DFT results

1. monoclinic HfO2, C_{O}-Zr_{Hf}, charge +3, spin 1/2, on the O site with 3 Hf at a mean 2.08 Å, about C1 symmetry, nucleus: Hf with 6 O at 2.06 to 2.19 Å and 1 C at 2.31 Å, 2.31 Å from the atom with the most spin: HSE06 hybrid DFT integrated spin magnetization in the atom's Voronoi volume 0.090 electrons, s-orbital spin population in the atom's PAW sphere 0.001 electrons, spin-up minus spin-down p occupation in the atom's PAW sphere 0.006 electrons, atomic d spin population ρd (PAW sphere) 0.076 electrons
2. ZB GaAs, Ir_{Ga} center, charge +1, spin 1/2, about C3v symmetry, nucleus: Ga with 4 As at 2.45 to 2.46 Å, 7.02 Å from the atom with the most spin, mean of 3 alike: PBEsol on HSE06 geometries (remark: sensitive to the k-mesh) integrated spin magnetization in the atom's Voronoi volume 0.004 electrons